DFT results

Crystal & Space group & System & Method & Remark & Result & measured \\
\hline
melilite-type Ba$_{2}$FeGe$_{2}$O$_{7}$ & - & Bi$_\text{Ge}$ defect, 1 out of 8 & mBEEF & - & calculated widest DOS gap near the Fermi level E$_{F}$ 1.582 eV; calculated highest occupied to lowest unoccupied eigenvalue gap 0.000 eV & - \\
F6 Ga1 Hg1 Tl1 & P312 & - & HISS & - & calculated widest DOS gap near the Fermi level E$_{F}$ 4.868 eV; calculated highest occupied to lowest unoccupied eigenvalue gap 4.868 eV; Hill-averaged shear modulus G$_{H}$ 9.64 GPa; E$_{Hill}$ 26.29 GPa; second-order elastic constant C$_{11}$ 69.55 GPa; second-order elastic constant C$_{12}$ 51.73 GPa & - \\
P2WO8 & C2/m & As substituting for P (site 2 of 2), 1 in 8 & GW (G0W0 from r2SCAN) & - & calculated widest DOS gap near the Fermi level E$_{F}$ 4.584 eV; calculated highest occupied to lowest unoccupied eigenvalue gap 4.584 eV & - \\
Cs1 Cu1 S4 & P2$_{1}$2$_{1}$2$_{1}$ & - & DD-r2SCANH+SOC & - & calculated widest DOS gap near the Fermi level E$_{F}$ 3.629 eV; calculated highest occupied to lowest unoccupied eigenvalue gap 3.629 eV & - \\
RbLi2BiCl6 & R-3 & Si substituting for Bi, 1 in 4 & B1WC & - & calculated widest DOS gap near the Fermi level E$_{F}$ 2.362 eV; calculated highest occupied to lowest unoccupied eigenvalue gap 1.340 eV; M$_{tot}$ per cell 1 μB; largest atomic spin magnetic moment 0.308 μB & - \\
Zn$_{2}$SiO$_{4}$-II & - & In$_\text{Zn}$ defect, 1 out of 12 & TASK & - & calculated widest DOS gap near the Fermi level E$_{F}$ 3.933 eV; calculated highest occupied to lowest unoccupied eigenvalue gap 0.000 eV & undoped Zn2SiO4 (willemite, R-3): band gap = 5.4 eV \\
Ga6 N5 P1 & R3 & neutral V$_\text{N}$ defect (site 3 of 3), calculated in a cell of 24 atoms & mTASK & - & calculated widest DOS gap near the Fermi level E$_{F}$ 1.300 eV; calculated highest occupied to lowest unoccupied eigenvalue gap 0.387 eV & - \\
Ba1 O8 Se2 Sr1 & R$\bar{3}$ & N$_\text{O}$ defect (4-fold site), N doping level: 3.12% & r2SCAN+D3(BJ)-ATM & - & calculated widest DOS gap near the Fermi level E$_{F}$ 2.069 eV; calculated highest occupied to lowest unoccupied eigenvalue gap 1.708 eV & - \\
zincblende AlAs & - & Cu$_\text{Al}$ defect, 1 out of 16 & LDA & doubtful: the moment doesn't fit the electron count, so bands are partly filled on this k-mesh & calculated widest DOS gap near the Fermi level E$_{F}$ 1.086 eV; calculated highest occupied to lowest unoccupied eigenvalue gap 0.000 eV & undoped AlAs (cubic, F-43m): band gap = 2.16 eV (indirect) \\
Cd5 Se3 Te3 Zn1 & P3m1 & - & GGA-PBEsol & - & calculated widest DOS gap near the Fermi level E$_{F}$ 0.203 eV; calculated highest occupied to lowest unoccupied eigenvalue gap 0.203 eV & - \\
cryolite-type Na$_{3}$FeF$_{6}$ & - & Mn$_\text{Fe}$ defect, 1 out of 4 & HSE & doubtful & calculated widest DOS gap near the Fermi level E$_{F}$ 3.714 eV & - \\
S1 Se9 Sn3 Ta2 & P1 & neutral V$_\text{Se}$ defect (site 9 of 9), calculated in a cell of 30 atoms & HISS & - & calculated widest DOS gap near the Fermi level E$_{F}$ 0.704 eV; calculated highest occupied to lowest unoccupied eigenvalue gap 0.704 eV & - \\